Calculated properties

the asymmetric 46.4° grain boundary (12 -11 5)/(16 -3 -5) (Σ29) in L12 Al3Sc by LAK + Landauer transport (remark: the same calculation in r2SCAN missed its lab check on pure metals' clean boundaries) => ASR (area-specific resistance) 1.86 fΩ m², 1 − T̄ for electrons incident from the (12 -11 5) grain (T̄ = mean transmission probability) 51.0 %, 1 − T̄ for electrons incident from the (16 -3 -5) grain (T̄ = mean transmission probability) 52.1 %, Landauer G/A 0.2773 ×10¹⁵ S/m²
Σ5 (110)/(7-10)[001] asymmetric tilt grain boundary in bcc Mo by LAK + Landauer transport (remark: the same calculation in r2SCAN missed its lab check) => ASR (area-specific resistance) 1.12 fΩ m², 1 − T̄ for electrons incident from the (110) grain (T̄ = mean transmission probability) 54.7 %, 1 − T̄ for electrons incident from the (7-10) grain (T̄ = mean transmission probability) 57.9 %, Landauer G/A 0.5027 ×10¹⁵ S/m²
Σ29 (423)[11-2] symmetric tilt grain boundary in bcc W by LAK + Landauer transport (remark: the same calculation in r2SCAN missed its lab check) => ASR (area-specific resistance) 1.90 fΩ m², 1 − T̄ (T̄ = mean electron transmission probability) 58.0 %, Landauer G/A 0.3056 ×10¹⁵ S/m²
asymmetric Σ27 35.4° (1 -4 1)/(-11 -4 5) GB in CsCl-type RuAl with Al on Ru sites, antisites at 1.77 at./nm² in the lowest-energy distribution found by PBEsol + Landauer transport (remark: the same calculation in r2SCAN missed its lab check on pure metals' clean boundaries) => ASR (area-specific resistance) 1.52 fΩ m², 1 − T̄ for electrons incident from the (1 -4 1) grain (T̄ = mean transmission probability) 66.5 %, 1 − T̄ for electrons incident from the (-11 -4 5) grain (T̄ = mean transmission probability) 67.5 %, Landauer G/A 0.4416 ×10¹⁵ S/m²
asymmetric 27.8° grain boundary (2 -8 7)/(-10 4 1) (Σ13) in CsCl-type IrAl by r2SCAN + Landauer transport (remark: this method missed its lab check on pure metals' clean boundaries; a form of nearly equal energy has another resistance; may not be converged) => ASR (area-specific resistance) 7.40 fΩ m², 1 − T̄ for electrons incident from the (2 -8 7) grain (T̄ = mean transmission probability) 69.6 %, 1 − T̄ for electrons incident from the (-10 4 1) grain (T̄ = mean transmission probability) 70.2 %, Landauer G/A 0.09454 ×10¹⁵ S/m²
asymmetric 33.6° grain boundary (-2 -13 5)/(-3 -3 2) (Σ33) in CsCl-type ScAl by r2SCAN + Landauer transport (remark: this method missed its lab check on pure metals' clean boundaries; a lower structure may exist; may depend on the cell's size; a form of nearly equal energy has another resistance) => ASR (area-specific resistance) 4.29 fΩ m², 1 − T̄ (T̄ = mean electron transmission probability) 62.1 %, Landauer G/A 0.1447 ×10¹⁵ S/m²
fcc-Ir(001)/O/fcc-Ir(001) with an interfacial O areal density of 6.8 nm⁻², lower layer first, close-packed rows parallel by LAK + Landauer transport (remark: the same calculation in r2SCAN missed its lab check on sharp joins of pure metals; an idealized interface) => ASR (area-specific resistance) 0.423 fΩ m², 1 − T̄ (T̄ = mean electron transmission probability) 45.6 %, Landauer G/A 1.078 ×10¹⁵ S/m²
junction of two C11b-phase MoSi2(110) electrodes with interfacial Cl at an areal density of 7.1 atoms nm⁻², lower layer first, close-packed rows parallel by PBEsol + Landauer transport (remark: the same calculation in r2SCAN missed its lab check on sharp joins of pure metals; an idealized interface; sensitive to the cell, as the crystal has few channels) => ASR (area-specific resistance) 17.2 fΩ m², 1 − T̄ (T̄ = mean electron transmission probability) 67.6 %, Landauer G/A 0.03933 ×10¹⁵ S/m²
(31-41) twinning boundary in Os (hcp) by r2SCAN + Landauer transport (remark: this method missed its lab check) => ASR (area-specific resistance) 1.58 fΩ m², 1 − T̄ (T̄ = mean electron transmission probability) 65.3 %, Landauer G/A 0.4123 ×10¹⁵ S/m²
[110]-axis ATGB with a 78.6° tilt angle and (0 0 1)/(-7 7 2) boundary planes in CsCl-structure NiAl by r2SCAN + Landauer transport (remark: this method missed its lab check on pure metals' clean boundaries) => ASR (area-specific resistance) 0.750 fΩ m², 1 − T̄ for electrons incident from the (0 0 1) grain (T̄ = mean transmission probability) 41.2 %, 1 − T̄ for electrons incident from the (-7 7 2) grain (T̄ = mean transmission probability) 44.9 %, Landauer G/A 0.5747 ×10¹⁵ S/m²
Cu(001)/Ir(001) interface between fcc Cu and fcc Ir, listed from the bottom up, coherent, strained by up to 3.8%, close-packed rows parallel by r2SCAN + Landauer transport (remark: this method missed its lab check; an idealized interface) => ASR (area-specific resistance) 0.635 fΩ m², ⟨R⟩ for electrons impinging from the bottom Cu lead 30.6 %, R̄ (incident from top Ir) 65.5 %, Landauer G/A 0.7570 ×10¹⁵ S/m²
Σ5 (210)[001] symmetric tilt grain boundary in fluorite NiSi2 by PBEsol + Landauer transport (remark: the same calculation in r2SCAN missed its lab check on pure metals' clean boundaries; a lower structure may exist) => ASR (area-specific resistance) 3.41 fΩ m², 1 − T̄ (T̄ = mean electron transmission probability) 66.0 %, Landauer G/A 0.1936 ×10¹⁵ S/m²
bcc W(110) / one sheet of graphene / bcc W(110) junction, layers from the bottom up, 8:11:8 surface unit cells, at most 2% strain, close-packed rows turned 11° then 11° layer by layer, zigzag rows for the sheet by PBEsol+SOC + Landauer transport (remark: the same calculation in r2SCAN missed its lab check on sharp joins of pure metals; an idealized interface; a layer is distorted or partly rebuilt) => ASR (area-specific resistance) 3.00 fΩ m², 1 − T̄ (T̄ = mean electron transmission probability) 69.5 %, Landauer G/A 0.2320 ×10¹⁵ S/m²
the Σ65 (740)[001] symmetric tilt grain boundary in fcc Cu by LAK + Landauer transport (remark: the same calculation in r2SCAN missed its lab check) => ASR (area-specific resistance) 0.137 fΩ m², 1 − T̄ (T̄ = mean electron transmission probability) 13.7 %, Landauer G/A 0.9998 ×10¹⁵ S/m²
Σ37 (610)[001] symmetric tilt grain boundary in CsCl-type RhAl by r2SCAN + Landauer transport (remark: this method missed its lab check on pure metals' clean boundaries) => ASR (area-specific resistance) 2.01 fΩ m², 1 − T̄ (T̄ = mean electron transmission probability) 48.3 %, Landauer G/A 0.2402 ×10¹⁵ S/m²
fcc-Ir(111)/bcc-W(110) (2 ML)/fcc-Ir(111) junction, layers given from bottom to top, coincidence supercell of 15:14:15 surface cells, strain ≤ 1.8%, close-packed directions rotated by 11° then 11° from one crystal to the next, leads in twin orientation by PBEsol+SOC + Landauer transport (remark: the same calculation in r2SCAN missed its lab check on sharp joins of pure metals; an idealized interface) => ASR (area-specific resistance) 1.52 fΩ m², 1 − T̄ (T̄ = mean electron transmission probability) 73.2 %, Landauer G/A 0.4809 ×10¹⁵ S/m²
the bcc Mo(110) / fcc Ir(111) junction, listed from the bottom up, matched at 14:15 surface cells, strained by up to 1.1%, each crystal's close-packed rows turned from the last one's by 11° by r2SCAN + Landauer transport (remark: this method missed its lab check; an idealized interface) => ASR (area-specific resistance) 0.972 fΩ m², ⟨R⟩ for electrons impinging from the bottom Mo lead 48.5 %, R̄ (incident from top Ir) 68.2 %, Landauer G/A 0.6005 ×10¹⁵ S/m²
the hcp Ru(0001) / C49 HfSi2(001) junction, listed from the bottom up, matched at 17:4 surface cells, strained by up to 1.8%, each crystal's close-packed rows turned from the last one's by 11° by PBEsol+SOC + Landauer transport (remark: the same calculation in r2SCAN missed its lab check on sharp joins of pure metals; an idealized interface; may not be converged) => ASR (area-specific resistance) 3.42 fΩ m², ⟨R⟩ for electrons impinging from the bottom Ru lead 87.8 %, R̄ (incident from the upper HfSi2) 51.4 %, Landauer G/A 0.2031 ×10¹⁵ S/m²
(131) twin interface in C54-phase TiSi2, a shortest, c longest by LAK + Landauer transport (remark: the same calculation in r2SCAN missed its lab check on pure metals' clean boundaries) => ASR (area-specific resistance) 1.90 fΩ m², 1 − T̄ (T̄ = mean electron transmission probability) 54.4 %, Landauer G/A 0.2866 ×10¹⁵ S/m²
CsCl-type RuAl(110) / about 10 Å of melt-quenched Ti2ON / CsCl-type RuAl(110) junction, ground state among 3 small samples only, first-named layer at the bottom, close-packed rows parallel across the stack by PBEsol + Landauer transport (remark: the same calculation in r2SCAN missed its lab check on sharp joins of pure metals; a learned potential made the glass; the film is partly ordered) => ASR (area-specific resistance) 6.55 fΩ m², 1 − T̄ (T̄ = mean electron transmission probability) 89.9 %, Landauer G/A 0.1374 ×10¹⁵ S/m²
asymmetric 87° grain boundary (1 -1 4)/(-1 1 -1) in L10 TiAl by r2SCAN + Landauer transport (remark: this method missed its lab check on pure metals' clean boundaries; a form of nearly equal energy has another resistance; without spin, though a magnetic state lies lower; its electronic or magnetic state is unsure) => ASR (area-specific resistance) 1.76 fΩ m², 1 − T̄ for electrons incident from the (1 -1 4) grain (T̄ = mean transmission probability) 56.7 %, 1 − T̄ for electrons incident from the (-1 1 -1) grain (T̄ = mean transmission probability) 61.0 %, Landauer G/A 0.3339 ×10¹⁵ S/m²
the C11b MoSi2(110) / about 5 Å of melt-quenched TiN / C11b MoSi2(110) junction, the lowest in energy of 3 small samples, listed from the bottom up, close-packed rows parallel by LAK + Landauer transport (remark: the same calculation in r2SCAN missed its lab check on sharp joins of pure metals; a learned potential made the glass; the film has reacted with the leads; sensitive to the cell, as the crystal has few channels) => ASR (area-specific resistance) 23.2 fΩ m², 1 − T̄ (T̄ = mean electron transmission probability) 70.9 %, Landauer G/A 0.03056 ×10¹⁵ S/m²
the Σ25 (534)[11-2] symmetric tilt grain boundary in bcc Ta by PBEsol+SOC + Landauer transport (remark: the same calculation in r2SCAN missed its lab check) => ASR (area-specific resistance) 0.575 fΩ m², 1 − T̄ (T̄ = mean electron transmission probability) 50.3 %, Landauer G/A 0.8741 ×10¹⁵ S/m²
Rh(111)/Ir(111) interface between fcc Rh and fcc Ir, the lowest in energy of 3 small samples, listed from the bottom up, strained by up to 0.6%, close-packed rows parallel, with about 25% of the atoms exchanged at random between the two interfacial planes by LAK + Landauer transport (remark: the same calculation in r2SCAN missed its lab check on sharp joins of pure metals; the mixing is imposed, and needn't be stable) => ASR (area-specific resistance) 0.0865 fΩ m², ⟨R⟩ for electrons impinging from the bottom Rh lead 22.0 %, R̄ (incident from top Ir) 7.94 %, Landauer G/A 1.731 ×10¹⁵ S/m²
Σ13 (431)[-111] symmetric tilt grain boundary in bcc Nb by r2SCAN + Landauer transport (remark: this method missed its lab check) => ASR (area-specific resistance) 0.557 fΩ m², 1 − T̄ (T̄ = mean electron transmission probability) 51.1 %, Landauer G/A 0.9171 ×10¹⁵ S/m²
fcc Cu(111) / 3 atomic planes of hcp Ti(0001) / 7 atomic planes of N-terminated rock-salt TiN(111) / fcc Cu(111) junction, listed from the bottom up, matched at 13:9:9:13 surface cells, strained by up to 2.1%, each crystal's close-packed rows turned from the last one's by 14° then 0° then 14°, the two leads aligned by LAK + Landauer transport (remark: the same calculation in r2SCAN missed its lab check on sharp joins of pure metals; an idealized interface) => ASR (area-specific resistance) 4.33 fΩ m², 1 − T̄ (T̄ = mean electron transmission probability) 82.9 %, Landauer G/A 0.1913 ×10¹⁵ S/m²
C54 TiSi2(001) / about 5 Å of melt-quenched TaN / C54 TiSi2(001) junction, mean of 3 small samples, listed from the bottom up, close-packed rows parallel, with a the shortest axis and c the longest by r2SCAN + Landauer transport (remark: this method missed its lab check on sharp joins of pure metals; a learned potential made the glass; the film is partly ordered; the film has reacted with the leads) => ASR (area-specific resistance) 4.01 fΩ m²
the I1 stacking fault on (0 0 0 1) with displacement vector 1/6[2 0 -2 3] in hcp Ru by PBEsol + Landauer transport (remark: the same calculation in r2SCAN missed its lab check) => ASR (area-specific resistance) 0.212 fΩ m², 1 − T̄ (T̄ = mean electron transmission probability) 26.1 %, Landauer G/A 1.233 ×10¹⁵ S/m²
the fcc Ir(111) / 4 atomic planes of hcp Ru(0001) / fcc Ir(111) junction, listed from the bottom up, strained by up to 0.4%, close-packed rows parallel, the two leads aligned by r2SCAN + Landauer transport (remark: this method missed its lab check on sharp joins of pure metals; an idealized interface) => ASR (area-specific resistance) 0.381 fΩ m², 1 − T̄ (T̄ = mean electron transmission probability) 41.7 %, Landauer G/A 1.094 ×10¹⁵ S/m²
Σ5 (310)[001] symmetric tilt CSL boundary in Al (fcc) by LAK + Landauer transport (remark: the same calculation in r2SCAN missed its lab check) => ASR (area-specific resistance) 0.353 fΩ m², 1 − T̄ (T̄ = mean electron transmission probability) 33.2 %, Landauer G/A 0.9413 ×10¹⁵ S/m²
Al-rich antiphase boundary on (1 1 1) with displacement vector 1/2[1 0 0] in fluorite AuAl2 by r2SCAN + Landauer transport (remark: this method missed its lab check on pure metals' clean boundaries) => ASR (area-specific resistance) 0.615 fΩ m², 1 − T̄ (T̄ = mean electron transmission probability) 31.7 %, Landauer G/A 0.5158 ×10¹⁵ S/m²
MnP-type NiSi(010) / 4 atomic planes of hcp Ru(0001) / MnP-type NiSi(010) junction, written from the bottom layer up, lattice-matched with 3:13:3 surface cells, strains up to 2.8%, close-packed rows misoriented by 3° at the lower interface and 3° at the upper by PBEsol + Landauer transport (remark: the same calculation in r2SCAN missed its lab check on sharp joins of pure metals; an idealized interface; a lower structure may exist) => ASR (area-specific resistance) 2.93 fΩ m², 1 − T̄ (T̄ = mean electron transmission probability) 62.1 %, Landauer G/A 0.2119 ×10¹⁵ S/m²